{"compound": "Ag4TiTe4", "space_group": "I-42m", "method": "vdW-DF-C09", "calculated smallest valence-to-conduction band gap at the same k-point [eV]": 1.147}
{"compound": "CrNi6Sn", "space_group": "P4/mmm", "method": "AM05", "electronic density of states near the Fermi level (within about 0.2 eV) [states/eV per atom]": 0.935, "spin polarization ratio near the Fermi energy [%]": 63.21, "maximum spin magnetic moment on a single atom [μ_B]": 1.545}
{"compound": "Sc2LiGa2", "space_group": "P4/mbm", "method": "BEEF-vdW", "mean atomic volume [Å³ per atom]": 19.5}
{"compound": "Ta8Co2AlGa", "space_group": "P422", "system": "-1% biaxial strain in the (001) plane", "method": "HISS", "mean atomic volume [Å³ per atom]": 15.9}